Ti-Ir-Rh-Al compound TiIrRhAl [I-4m2] by RPA@r²SCAN => formation enthalpy -1.0 eV per atom
BAlAs2 [Pmm2], +1.5% isotropic strain within the (001) plane by DFT-LDA => volume per atom 18 A^3/atom
Lu6In3PN2 [C2/m] by r2SCAN meta-GGA => ρ_calc 9.655 g/cm3, mean nearest-neighbour distance 2.589 Å, unit-cell parameter a 6.122 Å, b 10.61 Å, c lattice constant 7.965 Å, β angle of the conventional unit cell 104.9 deg
magnesium scandium hafnium oxide (MgSc2HfO6) [R3] by r2SCAN meta-GGA (remark: without LO-TO splitting) => highest-frequency Γ mode without LO–TO splitting 676 1/cm